We ran HSE06 on r2SCAN geometries on an O atom (bonded to 1 In and 2 Ga; 3.83 Å from the defect) at interstitial H (charge -1; as H on metal; nearest metals Ga at 1.8 Å, In at 2.0 Å, In at 2.7 Å, Ga at 3.2 Å and In at 3.4 Å) in amorphous ternary oxide containing indium and gallium in a mole ratio of 1 to 2 (remark: such values missed their lab check; a learned potential made the glass; usually not the lowest form at this charge; the sign means little, as η is near 1) and found that its ¹⁷O quadrupolar coupling constant C_Q is 5.01 MHz.
We ran r2SCAN meta-GGA on an O atom (bonded to 3 Ga; to 4 Ga without the defect; 3.56 Å from the defect) at interstitial H (charge +1; as a hydroxyl; nearest metals Ga at 2.4 Å, In at 2.6 Å, In at 2.7 Å, In at 2.8 Å and In at 3.1 Å) in amorphous ternary oxide containing indium and gallium in a mole ratio of 3 to 1 (remark: such values missed their lab check; a learned potential made the glass) and found that its ¹⁷O quadrupolar coupling constant C_Q is 3.48 MHz and its EFG asymmetry parameter η is 0.71.
When an O atom (bonded to 1 In and 3 Zn at 1.92 to 2.37 Å) in amorphous In-Ga-Zn-O (In:Ga:Zn = 2:1:3) (non-defective cell, melt-quench realization 7) is calculated with r2SCAN with semicore states (remark: such values missed their lab check; a learned potential made the glass), the ¹⁷O quadrupolar coupling constant C_Q is 3.72 MHz.
When an O atom (bonded to 2 Ga; to 1 In and 2 Ga without the defect; 3.98 Å from the defect) at an O vacancy (charge +2; the missing O was bonded to 1 In and 2 Ga; nearest metals Ga at 1.9 Å, In at 2.2 Å, Ga at 2.3 Å, Ga at 3.2 Å and Ga at 3.3 Å) in amorphous ternary oxide containing indium and gallium in a mole ratio of 1 to 5 is calculated with LAK on r2SCAN geometries (remark: such values missed their lab check; a learned potential made the glass), the ¹⁷O quadrupolar coupling constant C_Q is -5.33 MHz.
When an O atom (bonded to 3 In and 1 Zn; 2.76 Å from the defect) at interstitial H (charge -1; as H on metal; nearest metals In at 1.7 Å, Zn at 2.2 Å, Ga at 3.0 Å, In at 3.1 Å and In at 3.5 Å) in amorphous In-Ga-Zn-O (In:Ga:Zn = 10:1:1) is calculated with r2SCAN meta-GGA (remark: such values missed their lab check; a learned potential made the glass; usually not the lowest form at this charge; includes a lasting rearrangement of the glass; the sign means little, as η is near 1), the ¹⁷O quadrupolar coupling constant C_Q is 1.82 MHz and the EFG asymmetry parameter η is 0.92.
When an O atom (bonded to 1 In and 2 Ga; 3.69 Å from the defect) at interstitial H (charge +1; as a hydroxyl; nearest metals Ga at 2.4 Å, Zn at 2.6 Å, In at 3.0 Å, Ga at 3.1 Å and Zn at 3.3 Å) in amorphous In-Ga-Zn-O (In:Ga:Zn = 1:3:2) is calculated with LAK on r2SCAN geometries (remark: such values missed their lab check; a learned potential made the glass; the sign means little, as η is near 1), the ¹⁷O quadrupolar coupling constant C_Q is 4.34 MHz.
We ran LAK on r2SCAN geometries on an O atom (neighbours Zn at 1.87 Å (which has 4 O), Ga at 1.91 Å (3 O), Zn at 2.00 Å (4 O), Zn at 2.14 Å (5 O); 2.58 Å from the defect) at an O vacancy holding one H (charge -1; as H on metal; the missing O was bonded to 1 Ga and 3 Zn; nearest metals Zn at 1.7 Å, Ga at 1.9 Å, Zn at 1.9 Å, Zn at 2.0 Å and Zn at 3.5 Å) in amorphous ternary oxide containing gallium and zinc in a mole ratio of 1 to 2 (remark: such values missed their lab check; a learned potential made the glass; it may ionize in a larger cell; metals trap two of the electrons, and in HSE06 such forms are almost never as stable as charge +1) and found that its ¹⁷O quadrupolar coupling constant C_Q is -3.09 MHz and its EFG asymmetry parameter η is 0.81.
We ran LAK on r2SCAN geometries on an O atom (bonded to 2 In and 1 Ga; 2.40 Å from the defect) at interstitial H (charge -1; as a hydroxyl; nearest metals In at 2.6 Å, In at 2.6 Å, Ga at 2.8 Å, Ga at 2.9 Å and In at 2.9 Å) in amorphous ternary oxide containing indium and gallium in a mole ratio of 2 to 1 (remark: such values missed their lab check; a learned potential made the glass; it may ionize in a larger cell; metals trap two of the electrons, and in HSE06 such forms are almost never as stable as charge +1; includes a lasting rearrangement of the glass) and found that its ¹⁷O quadrupolar coupling constant C_Q is 3.23 MHz.